DFT results

| Crystal | System | Functional | Remark | Result |
|---|---|---|---|---|
| an O vacancy with added N near the interface of SiO2 on Si0.5Ge0.5(001) strained to Si | 0.3 Å into the Si0.5Ge0.5 from interface 1 | DFT-HSE06 | one site in one model; one charge is only metastable; this method missed its lab check | ε(0/-1) − E_VBM, Si0.5Ge0.5 -0.18 eV |
| Ge vacancy near the interface of coherently strained Si0.5Ge0.5 on a Si(001) substrate | 2.1 Å into the Si0.5Ge0.5 from interface 1, at a site bonded to 2 Ge + 2 Si | TASK | one site in one model; the same calculation in HSE06 missed its lab check | ε(0/-1) − E_VBM, Si0.5Ge0.5 0.15 eV; ε(-1/-2) − E_VBM, Si0.5Ge0.5 0.28 eV |
| a Si dangling bond (backed by two Si and one Ge) near the interface of HfO2/SiO2 on Si0.5Ge0.5(001) strained to Si | 0.6 Å into the Si0.5Ge0.5 from interface 4, the lower (001) face of Si0.5Ge0.5 against SiO2 | TASK | one site in one model; the same calculation in HSE06 failed its lab check on Si and SiC | ε(0/-1) − E_VBM, Si0.5Ge0.5 0.22 eV |